Relaxed structures from a DFT study of a regular Si-O bond near the interface of monoclinic HfO2(001) on amorphous SiO2

They can include metastable forms and reference structures, such as a clean host or a free molecule. Learned potentials proposed many of the starting structures, and made any amorphous part.

A reaction's end (H2Hf50O178Si39), relaxed in r2SCAN:
269
Lattice="11.4649 0 0 0.1224 11.5557 0 0 0 26.6217" pbc="T T T"
O 10.53 1.721 0.102
O 0.464 4.067 0.061
O 2.749 8.624 0.081
O 3.493 11.355 0.112
O 9.543 5.429 0.306
O 1.246 6.68 0.265
O 6.258 4.266 0.356
O 2.816 2.339 0.522
O 8.367 7.935 0.531
Hf 5.721 11.44 0.549
O 7.495 0.252 0.554
O 0.586 9.377 0.593
O 5.422 7.085 0.781
Hf 3.488 6.819 0.932
Hf 10.071 9.033 1.081
Hf 0.81 2.224 1.231
Hf 7.858 4.549 1.303
Hf 9.107 0.824 1.418
Hf 4.787 3.252 1.413
Hf 2.422 10.081 1.525
Hf 0.13 5.574 1.598
O 1.225 0.325 1.788
O 8.342 2.704 1.822
O 3.623 4.929 1.771
Hf 6.763 7.969 1.796
O 5.884 9.771 1.764
O 10.663 7.335 2.058
O 5.484 1.451 2.344
O 10.143 10.725 2.362
O 0.917 3.778 2.548
O 7.722 6.144 2.595
O 3.295 8.365 2.575
O 10.83 1.752 2.746
O 8.636 8.694 2.848
O 3.852 10.956 2.816
O 6.289 4.004 2.864
O 1.649 6.264 2.852
O 3.56 2.866 3.228
O 10.24 5.066 3.155
O 8.135 0.563 3.277
O 1.24 9.733 3.274
O 5.868 7.59 3.578
Hf 0.236 0.009 3.659
Hf 7.136 2.293 3.708
Hf 2.631 4.624 3.704
Hf 9.482 6.973 3.753
Hf 4.805 9.379 3.773
Hf 3.982 1.063 4.016
Hf 1.762 7.94 4.143
Hf 8.658 10.324 4.129
Hf 10.855 3.353 4.158
Hf 6.321 5.667 4.233
O 1.944 0.801 4.414
O 6.637 10.061 4.448
O 8.852 3.025 4.531
O 4.32 5.389 4.507
O 11.226 7.528 4.604
O 5.864 1.322 5.043
O 10.548 10.566 5.044
O 1.307 3.645 5.103
O 8.232 5.931 5.178
O 3.643 8.267 5.169
O 11.154 1.48 5.347
O 6.608 3.787 5.419
O 2.067 6.09 5.439
O 8.954 8.39 5.43
O 4.368 10.736 5.373
O 3.598 2.055 5.906
O 10.498 4.41 5.949
O 1.357 8.983 5.927
O 8.273 11.309 5.955
O 5.957 6.578 6.103
Hf 1.598 1.746 6.293
Hf 6.272 10.961 6.317
Hf 8.487 4.058 6.377
Hf 3.924 6.357 6.403
Hf 10.85 8.614 6.37
Hf 9.911 0.423 6.723
Hf 5.313 2.749 6.735
Hf 0.776 5.069 6.796
Hf 7.706 7.344 6.825
Hf 3.1 9.659 6.76
O 6.704 9.121 7.105
O 2.137 11.453 7.051
O 8.986 2.243 7.154
O 4.363 4.532 7.158
O 11.326 6.861 7.266
O 6.21 1.047 7.67
O 1.653 3.357 7.718
O 10.88 10.28 7.655
O 8.581 5.646 7.811
O 4.001 7.961 7.783
O 4.777 10.522 7.949
O 0.101 1.293 7.961
O 7.019 3.623 8.018
O 2.447 5.919 8.062
O 9.356 8.19 8.061
O 8.835 0.088 8.536
O 1.997 9.298 8.519
O 4.272 2.426 8.552
O 11.149 4.703 8.632
O 6.675 7.04 8.72
Hf 7.916 1.873 8.923
Hf 1.088 11.118 8.891
Hf 3.323 4.209 8.993
Hf 5.665 8.809 8.959
Hf 10.235 6.515 9.095
Hf 4.705 0.597 9.302
Hf 0.161 2.894 9.384
Hf 9.384 9.834 9.371
Hf 7.102 5.204 9.463
Hf 2.496 7.558 9.471
O 2.708 0.248 9.681
O 7.391 9.554 9.723
O 9.639 2.437 9.887
O 5.093 4.885 9.876
O 0.535 7.095 9.945
O 11.266 10.128 10.218
O 6.594 0.839 10.267
O 2.026 3.172 10.313
O 8.967 5.393 10.442
O 4.431 7.732 10.406
O 5.136 10.23 10.527
O 0.461 0.991 10.555
O 7.339 3.292 10.56
O 2.831 5.6 10.655
O 9.693 7.931 10.733
O 4.32 1.618 11.087
O 2.116 8.848 11.121
O 8.971 10.955 11.151
O 11.257 3.864 11.273
Hf 2.314 1.204 11.542
O 6.709 6.1 11.529
Hf 9.219 3.616 11.615
Hf 7.062 10.457 11.612
Hf 4.707 5.915 11.651
Hf 0.121 8.26 11.722
Hf 6.135 2.19 11.815
Hf 10.754 11.537 11.845
Hf 3.861 9.464 11.919
Hf 1.561 4.585 12.044
Hf 8.415 7.016 12.357
O 7.518 8.743 12.352
O 3.038 11.145 12.371
O 5.007 3.845 12.512
O 1.468 6.89 12.592
O 11.004 9.84 12.728
O 9.641 1.653 12.816
O 7.214 0.661 12.897
O 2.538 2.881 12.857
O 4.018 7.707 13.017
O 0.703 0.665 13.15
O 7.608 3.066 13.075
O 9.359 4.928 13.108
O 5.47 10.493 13.1
O 10.483 7.07 13.155
O 3.287 5.391 13.293
O 4.777 1.576 13.624
Si 3.995 3.081 13.56
Si 2.722 6.886 13.608
Si 8.251 1.698 13.67
O 0.486 4.782 13.666
Si 10.598 5.593 13.93
Si 5.038 0.027 14.258
O 8.054 6.92 14.33
O 1.611 9.834 14.269
Si 0.845 11.302 14.472
O 3.869 3.488 15.073
O 2.312 7.415 15.086
O 3.94 10.989 15.096
O 10.802 11.046 15.069
O 8.207 1.662 15.294
O 6.141 0.234 15.409
O 10.421 5.438 15.527
Si 1.602 8.805 15.537
O 8.952 9.121 15.489
O 1.55 0.435 15.707
Si 8.192 7.686 15.723
O 11.508 8.635 15.905
Si 10.338 9.772 15.975
Si 6.891 1.375 16.255
O 6.727 7.925 16.339
Si 2.909 11.124 16.317
O 6.003 2.736 16.435
Si 4.612 3.586 16.491
O 4.787 5.172 16.739
O 2.404 9.615 16.706
O 8.96 6.906 16.952
Si 10.213 5.894 17.054
O 3.551 2.993 17.544
O 10.198 10.281 17.486
O 3.45 0.334 17.563
O 11.523 6.664 17.604
O 4.537 7.729 17.59
O 7.2 0.773 17.724
Si 6.054 8.32 17.737
Si 4.142 6.171 17.85
O 6.296 9.9 17.903
O 2.551 6.016 17.951
O 10.014 4.668 18.135
Si 3.094 1.697 18.376
O 1.512 1.695 18.667
Si 1.186 6.39 18.716
Si 7.029 11.074 18.742
O 6.629 7.622 19.098
Si 10.068 10.556 19.058
O 4.824 5.686 19.232
O 10.75 0.353 19.408
O 8.472 10.665 19.383
Si 10.72 4.369 19.594
O 0.67 5.163 19.638
O 1.403 7.713 19.6
O 3.975 1.733 19.711
Si 0.384 1.458 19.811
O 11.01 2.825 19.926
O 10.785 9.361 19.895
O 5.957 11.394 19.91
Si 6.077 6.377 19.971
O 7.277 5.316 20.155
O 1.844 10.14 20.434
Si 0.776 8.908 20.466
Si 4.822 0.804 20.715
O 9.773 4.885 20.798
O 1.177 1.018 21.175
Si 8.294 5.034 21.384
O 5.489 6.809 21.427
O 5.84 1.754 21.525
O 3.671 0.016 21.587
Si 2.183 11.254 21.581
O 0.62 8.435 22.011
O 7.792 3.647 22.118
O 5.276 4.228 22.075
O 8.266 6.356 22.346
Si 6.307 3.023 22.39
Si 5.106 5.755 22.598
O 1.644 10.629 23
O 3.609 5.863 23.14
Si 0.715 9.31 23.371
Si 7.457 6.966 23.621
O 6.945 8.514 23.613
O 6.158 6.023 23.814
O 10.666 9.694 23.801
O 6.168 2.469 23.917
O 8.239 10.728 24.062
O 10.288 0.602 24.304
O 11.236 2.955 24.432
O 1.8 4.562 24.418
O 3.604 1.478 24.611
Si 3.282 5.165 24.573
O 1.328 8.459 24.593
Si 9.745 10.715 24.646
O 10.825 5.515 24.656
Si 7.05 9.79 24.672
Si 4.901 2.458 24.903
O 4.286 3.937 24.916
O 8.466 6.757 24.887
Si 0.369 4.322 25.057
Si 11.155 1.56 25.203
O 5.823 10.642 25.286
Si 9.873 6.39 25.617
O 1.199 1.085 25.679
O 3.492 6.216 25.712
H 7.577 9.193 25.857
Si 2.823 1.133 25.993
O 10.666 7.764 25.997
H 8.147 7.774 26.219
Si 1.155 8.18 26.192
O 9.77 10.512 26.259
O 5.291 1.913 26.396

A reaction's end (H2Hf50O178Si39), relaxed in r2SCAN:
269
Lattice="11.4649 0 0 0.1224 11.5557 0 0 0 26.6217" pbc="T T T"
O 10.508 1.831 0.118
O 0.55 4.076 0.067
O 2.897 8.641 0.1
O 7.956 8.838 0.134
O 3.465 11.315 0.103
O 1.19 6.729 0.217
O 6.165 4.16 0.317
O 2.794 2.29 0.527
O 0.604 9.306 0.529
O 7.466 0.248 0.639
O 9.664 5.29 0.552
Hf 5.692 11.401 0.71
O 5.475 7.012 0.768
Hf 3.564 6.777 0.962
Hf 10.011 9.013 0.995
Hf 0.796 2.229 1.238
Hf 7.773 4.489 1.255
Hf 9.139 0.783 1.418
Hf 4.741 3.189 1.401
Hf 0.151 5.579 1.6
Hf 2.423 10.094 1.564
Hf 6.841 7.984 1.697
O 1.207 0.309 1.789
O 8.324 2.684 1.821
O 3.626 4.896 1.763
O 5.875 9.724 1.909
O 10.65 7.351 2.019
O 5.49 1.443 2.379
O 10.148 10.686 2.415
O 7.766 6.161 2.479
O 0.932 3.769 2.559
O 3.308 8.351 2.579
O 8.633 8.665 2.742
O 10.831 1.744 2.756
O 6.312 4.018 2.838
O 1.695 6.271 2.837
O 3.878 10.965 2.789
O 3.563 2.852 3.248
O 8.159 0.555 3.302
O 10.349 5.114 3.252
O 1.267 9.734 3.29
O 5.906 7.576 3.514
Hf 0.231 0 3.671
Hf 7.162 2.292 3.704
Hf 2.638 4.616 3.715
Hf 9.514 6.967 3.729
Hf 4.855 9.348 3.764
Hf 3.993 1.051 4.045
Hf 1.792 7.929 4.146
Hf 8.686 10.299 4.115
Hf 10.878 3.35 4.172
Hf 6.338 5.684 4.192
O 1.956 0.785 4.422
O 8.873 3.036 4.521
O 4.34 5.387 4.491
O 6.673 10.027 4.473
O 11.247 7.554 4.58
O 5.885 1.311 5.051
O 1.33 3.632 5.117
O 8.242 5.924 5.135
O 10.568 10.547 5.062
O 3.668 8.244 5.175
O 11.169 1.465 5.355
O 6.62 3.777 5.404
O 2.082 6.074 5.434
O 8.969 8.382 5.393
O 4.391 10.721 5.364
O 3.615 2.039 5.923
O 1.383 8.966 5.939
O 8.299 11.293 5.946
O 10.518 4.375 5.981
O 5.977 6.584 6.074
Hf 1.611 1.731 6.303
Hf 6.299 10.954 6.315
Hf 8.499 4.05 6.367
Hf 3.947 6.35 6.397
Hf 10.871 8.613 6.361
Hf 9.925 0.411 6.728
Hf 5.338 2.743 6.735
Hf 0.794 5.057 6.806
Hf 7.722 7.339 6.808
Hf 3.127 9.647 6.761
O 8.989 2.23 7.148
O 6.734 9.116 7.116
O 2.157 11.439 7.056
O 4.385 4.526 7.156
O 11.336 6.85 7.252
O 6.231 1.041 7.675
O 1.674 3.345 7.729
O 10.901 10.27 7.662
O 8.597 5.645 7.791
O 4.025 7.948 7.785
O 4.801 10.513 7.95
O 0.12 1.284 7.968
O 7.036 3.62 8.015
O 2.465 5.911 8.062
O 9.371 8.186 8.052
O 8.848 0.075 8.54
O 2.027 9.291 8.526
O 4.3 2.424 8.561
O 11.176 4.701 8.645
O 6.688 7.027 8.706
Hf 7.932 1.867 8.924
Hf 1.108 11.106 8.895
Hf 3.342 4.202 8.996
Hf 5.687 8.8 8.962
Hf 10.251 6.508 9.091
Hf 4.725 0.59 9.304
Hf 0.182 2.886 9.392
Hf 9.402 9.824 9.375
Hf 7.121 5.198 9.458
Hf 2.515 7.548 9.474
O 2.727 0.243 9.685
O 7.413 9.529 9.742
O 9.657 2.432 9.887
O 5.114 4.883 9.881
O 0.55 7.095 9.94
O 11.282 10.117 10.222
O 6.613 0.83 10.271
O 2.045 3.165 10.322
O 8.986 5.374 10.428
O 4.451 7.724 10.413
O 5.156 10.222 10.532
O 0.48 0.982 10.563
O 7.353 3.284 10.557
O 2.85 5.592 10.659
O 9.71 7.911 10.747
O 4.339 1.607 11.093
O 2.132 8.834 11.128
O 8.989 10.946 11.156
O 11.275 3.857 11.283
Hf 2.333 1.198 11.548
O 6.734 6.103 11.543
Hf 9.236 3.616 11.615
Hf 7.081 10.448 11.622
Hf 4.729 5.909 11.655
Hf 0.136 8.243 11.73
Hf 6.152 2.183 11.816
Hf 3.877 9.456 11.922
Hf 10.773 11.525 11.852
Hf 1.576 4.58 12.056
Hf 8.436 7.016 12.394
O 7.548 8.746 12.388
O 3.05 11.135 12.376
O 5.026 3.84 12.512
O 1.485 6.871 12.592
O 11.024 9.826 12.732
O 9.661 1.645 12.817
O 7.231 0.655 12.9
O 2.558 2.876 12.866
O 4.029 7.705 13.029
O 7.628 3.061 13.072
O 9.377 4.922 13.119
O 5.483 10.49 13.107
O 0.721 0.654 13.161
O 10.507 7.06 13.189
O 3.308 5.385 13.298
O 4.796 1.576 13.632
Si 4.015 3.081 13.565
Si 2.735 6.878 13.616
Si 8.271 1.693 13.669
O 0.502 4.772 13.684
Si 10.612 5.575 13.963
Si 5.053 0.026 14.265
O 1.62 9.82 14.285
O 8.102 6.922 14.376
Si 0.859 11.291 14.483
O 3.893 3.498 15.077
O 2.311 7.398 15.094
O 3.953 10.999 15.108
O 10.812 11.04 15.07
O 8.224 1.663 15.294
O 6.16 0.23 15.412
O 8.961 9.137 15.541
O 10.431 5.39 15.565
Si 1.613 8.792 15.555
O 1.556 0.415 15.728
Si 8.248 7.678 15.775
O 11.522 8.641 15.949
Si 10.356 9.785 16.006
Si 6.909 1.375 16.254
Si 2.923 11.11 16.332
O 6.016 2.732 16.439
O 6.786 7.852 16.422
Si 4.623 3.577 16.501
O 2.438 9.593 16.714
O 4.799 5.156 16.778
O 9.071 6.938 16.994
Si 10.284 5.878 17.097
O 3.556 2.969 17.541
O 10.236 10.329 17.507
O 3.447 0.314 17.59
O 0.192 6.583 17.588
O 7.221 0.781 17.725
O 4.595 7.707 17.671
Si 6.107 8.314 17.796
Si 4.232 6.143 17.938
O 6.341 9.901 17.881
O 2.654 5.98 18.138
O 10.033 4.719 18.248
Si 3.104 1.687 18.394
O 1.526 1.699 18.708
Si 7.049 11.079 18.736
Si 1.241 6.375 18.792
Si 10.083 10.583 19.081
O 6.685 7.692 19.195
O 5.016 5.65 19.263
O 8.486 10.684 19.395
O 10.761 0.373 19.461
O 1.388 7.728 19.646
O 4 1.732 19.721
Si 10.737 4.396 19.707
O 0.684 5.193 19.744
Si 0.404 1.473 19.86
O 10.781 9.376 19.914
O 5.96 11.374 19.892
O 11.037 2.842 19.986
Si 6.176 6.428 20.067
O 7.42 5.454 20.345
Si 0.762 8.926 20.504
O 1.841 10.147 20.472
Si 4.842 0.785 20.713
O 9.831 4.868 20.967
O 1.2 1.022 21.221
O 5.87 1.708 21.537
O 5.492 6.82 21.495
O 3.695 0.003 21.59
Si 8.359 5.013 21.585
Si 2.21 11.256 21.611
O 5.253 4.192 21.994
O 0.576 8.485 22.058
O 7.78 3.59 22.172
Si 6.276 2.999 22.394
Si 5.054 5.696 22.577
O 8.317 6.184 22.729
O 1.709 10.628 23.044
O 3.558 5.812 23.11
H 4.34 8.873 23.07
Si 0.757 9.335 23.422
H 4.159 8.906 23.79
O 6.082 2.481 23.926
O 6.012 5.824 23.876
Si 7.406 6.593 24.025
O 10.777 9.795 23.963
O 10.143 0.69 24.343
O 7.136 8.157 24.285
O 11.256 2.974 24.429
O 1.719 4.682 24.375
O 8.285 10.411 24.52
O 3.55 1.425 24.602
Si 3.232 5.172 24.572
O 1.348 8.405 24.607
O 10.715 5.488 24.774
Si 9.817 10.756 24.818
Si 4.825 2.428 24.92
O 4.15 3.884 24.954
Si 0.345 4.35 25.079
Si 11.108 1.6 25.219
O 8.15 6.009 25.349
Si 7.285 9.409 25.321
O 1.142 1.055 25.682
O 3.468 6.226 25.716
O 5.95 10.188 25.744
Si 9.699 6.204 25.801
Si 2.776 1.085 25.99
O 10.152 7.716 26.021
Si 1.395 8.213 26.206
O 5.233 1.825 26.39
O 9.99 10.758 26.437

A reaction's end (H2Hf50O178Si39), relaxed in r2SCAN:
269
Lattice="11.4649 0 0 0.1224 11.5557 0 0 0 26.6217" pbc="T T T"
O 10.493 1.8 0.125
O 0.409 4.098 0.066
O 2.788 8.616 0.095
O 3.439 11.353 0.098
O 6.223 4.232 0.335
O 9.432 5.503 0.273
O 1.254 6.682 0.271
O 8.356 8.304 0.447
O 2.755 2.332 0.492
O 7.468 0.234 0.57
O 0.626 9.372 0.603
Hf 5.696 11.453 0.556
O 5.441 6.999 0.852
Hf 3.498 6.806 0.952
Hf 0.778 2.226 1.235
Hf 10.13 9.053 1.158
Hf 7.824 4.533 1.279
Hf 9.108 0.789 1.411
Hf 4.764 3.241 1.403
Hf 2.432 10.087 1.534
Hf 0.138 5.577 1.605
O 5.846 9.752 1.749
O 1.204 0.325 1.795
O 8.324 2.691 1.81
O 3.589 4.905 1.763
Hf 6.792 7.982 1.76
O 10.658 7.321 2.066
O 5.472 1.45 2.334
O 10.146 10.721 2.445
O 0.913 3.775 2.55
O 7.736 6.157 2.555
O 3.295 8.358 2.587
O 10.817 1.746 2.76
O 6.281 4.013 2.85
O 3.856 10.962 2.814
O 1.647 6.261 2.856
O 8.645 8.679 2.867
O 3.555 2.861 3.231
O 10.24 5.059 3.151
O 8.124 0.554 3.275
O 1.239 9.732 3.283
O 5.907 7.615 3.571
Hf 0.235 0.011 3.678
Hf 7.14 2.294 3.691
Hf 2.627 4.617 3.708
Hf 9.478 6.96 3.766
Hf 4.817 9.373 3.766
Hf 3.983 1.062 4.022
Hf 8.664 10.322 4.146
Hf 10.85 3.351 4.16
Hf 6.318 5.681 4.211
Hf 1.766 7.939 4.151
O 1.949 0.801 4.423
O 6.64 10.072 4.445
O 8.848 3.022 4.53
O 4.318 5.406 4.488
O 11.225 7.531 4.606
O 5.866 1.326 5.037
O 1.304 3.643 5.106
O 10.555 10.563 5.077
O 8.225 5.928 5.166
O 3.65 8.266 5.171
O 11.156 1.48 5.356
O 6.603 3.793 5.409
O 2.067 6.087 5.439
O 8.955 8.386 5.441
O 4.369 10.735 5.371
O 3.6 2.057 5.909
O 10.493 4.415 5.947
O 1.362 8.978 5.934
O 8.275 11.311 5.962
O 5.957 6.579 6.092
Hf 1.6 1.745 6.299
Hf 6.272 10.965 6.315
Hf 8.48 4.056 6.372
Hf 3.927 6.36 6.4
Hf 10.851 8.617 6.377
Hf 9.915 0.422 6.735
Hf 5.317 2.752 6.729
Hf 0.773 5.068 6.797
Hf 7.701 7.345 6.825
Hf 3.105 9.659 6.761
O 6.702 9.122 7.105
O 2.136 11.451 7.054
O 8.987 2.245 7.157
O 4.361 4.532 7.151
O 11.326 6.86 7.269
O 6.21 1.049 7.668
O 1.652 3.358 7.719
O 10.881 10.276 7.672
O 8.578 5.646 7.808
O 4.003 7.96 7.783
O 4.778 10.524 7.949
O 0.102 1.291 7.968
O 7.016 3.624 8.015
O 2.447 5.919 8.061
O 9.355 8.189 8.065
O 8.835 0.089 8.543
O 2.002 9.299 8.522
O 4.274 2.429 8.551
O 11.146 4.702 8.632
O 6.672 7.04 8.718
Hf 7.916 1.875 8.924
Hf 1.089 11.115 8.896
Hf 3.322 4.209 8.989
Hf 5.665 8.811 8.96
Hf 10.235 6.515 9.095
Hf 4.706 0.6 9.3
Hf 0.16 2.894 9.387
Hf 9.386 9.832 9.377
Hf 7.102 5.205 9.461
Hf 2.496 7.557 9.471
O 2.709 0.25 9.682
O 7.391 9.553 9.725
O 9.638 2.437 9.892
O 5.093 4.887 9.873
O 0.535 7.095 9.946
O 11.268 10.126 10.228
O 6.593 0.84 10.267
O 2.025 3.173 10.312
O 8.966 5.395 10.446
O 4.431 7.732 10.406
O 5.136 10.232 10.527
O 0.461 0.991 10.561
O 7.338 3.293 10.558
O 2.832 5.601 10.654
O 9.693 7.934 10.733
O 4.319 1.619 11.085
O 2.117 8.847 11.122
O 8.97 10.955 11.156
O 11.256 3.866 11.274
Hf 2.315 1.203 11.543
O 6.709 6.101 11.527
Hf 9.219 3.619 11.619
Hf 4.706 5.915 11.65
Hf 7.061 10.456 11.613
Hf 0.121 8.263 11.723
Hf 6.134 2.191 11.813
Hf 3.861 9.462 11.918
Hf 10.752 11.537 11.85
Hf 1.561 4.586 12.042
Hf 8.415 7.015 12.357
O 7.52 8.743 12.355
O 3.036 11.143 12.372
O 5.006 3.844 12.511
O 1.468 6.892 12.594
O 11.001 9.839 12.734
O 9.639 1.653 12.823
O 7.211 0.663 12.898
O 2.535 2.881 12.854
O 4.02 7.705 13.016
O 7.605 3.069 13.074
O 9.366 4.921 13.12
O 5.469 10.491 13.1
O 0.699 0.66 13.158
O 10.482 7.069 13.151
O 3.288 5.389 13.291
O 4.772 1.575 13.62
Si 3.992 3.079 13.556
Si 2.723 6.884 13.608
Si 8.246 1.7 13.672
O 0.49 4.782 13.666
Si 10.607 5.597 13.933
Si 5.032 0.027 14.256
O 8.046 6.908 14.327
O 1.608 9.827 14.272
Si 0.839 11.293 14.477
O 3.86 3.48 15.07
O 2.317 7.408 15.089
O 3.934 10.985 15.092
O 10.798 11.031 15.078
O 8.195 1.669 15.297
O 6.131 0.238 15.41
O 10.453 5.469 15.535
Si 1.603 8.796 15.539
O 8.95 9.099 15.495
O 1.544 0.426 15.712
Si 8.178 7.668 15.723
O 11.51 8.618 15.906
Si 10.336 9.752 15.979
Si 6.879 1.379 16.257
O 6.711 7.913 16.333
Si 2.907 11.117 16.316
O 5.989 2.74 16.445
Si 4.593 3.586 16.492
O 4.747 5.175 16.735
O 2.403 9.608 16.708
O 8.931 6.878 16.954
Si 10.205 5.894 17.065
O 3.529 2.99 17.541
O 10.194 10.256 17.491
O 3.453 0.327 17.559
O 4.522 7.728 17.592
O 7.19 0.768 17.722
O 11.479 6.692 17.665
Si 6.044 8.305 17.736
Si 4.109 6.175 17.85
O 6.297 9.884 17.903
O 2.517 6.047 17.962
O 10.017 4.642 18.118
Si 3.088 1.688 18.373
O 1.508 1.671 18.669
Si 7.023 11.065 18.736
Si 1.158 6.39 18.755
O 6.616 7.593 19.091
Si 10.059 10.537 19.06
O 4.792 5.674 19.227
O 10.751 0.327 19.411
O 8.464 10.66 19.382
Si 10.709 4.339 19.582
O 0.66 5.13 19.641
O 3.974 1.73 19.705
O 1.371 7.679 19.691
Si 0.381 1.436 19.812
O 10.999 2.797 19.919
O 10.762 9.343 19.907
O 5.951 11.384 19.903
Si 6.054 6.351 19.964
O 7.243 5.276 20.143
Si 0.74 8.902 20.515
O 1.824 10.12 20.467
Si 4.82 0.797 20.706
O 9.746 4.847 20.776
O 1.172 1.005 21.181
Si 8.271 5.003 21.366
O 5.471 6.784 21.42
O 5.836 1.744 21.519
O 3.672 0.007 21.578
Si 2.187 11.248 21.592
O 7.768 3.631 22.126
O 5.249 4.215 22.088
O 0.543 8.489 22.072
O 8.259 6.335 22.312
Si 6.281 3.011 22.396
Si 5.092 5.745 22.606
O 1.682 10.64 23.03
O 3.598 5.868 23.154
O 6.883 8.527 23.415
Si 0.735 9.346 23.432
Si 7.44 6.992 23.553
O 6.164 6.022 23.805
O 6.122 2.447 23.918
O 10.747 9.795 23.972
O 10.077 0.663 24.387
O 11.196 2.978 24.431
O 1.755 4.61 24.437
O 8.241 10.36 24.472
O 3.546 1.465 24.598
Si 3.255 5.172 24.584
O 1.365 8.441 24.606
O 10.773 5.545 24.66
Si 6.83 9.586 24.705
O 8.463 6.907 24.829
Si 9.751 10.713 24.841
Si 4.846 2.439 24.895
O 4.235 3.92 24.908
Si 0.319 4.354 25.061
Si 11.067 1.591 25.213
O 5.787 10.674 25.281
O 1.117 1.064 25.647
Si 9.827 6.456 25.601
O 3.51 6.214 25.726
H 6.673 8.566 25.743
Si 2.747 1.118 25.97
O 10.654 7.797 26.023
H 8.19 8.096 26.136
Si 1.199 8.18 26.206
O 5.24 1.898 26.388
O 9.903 10.685 26.458
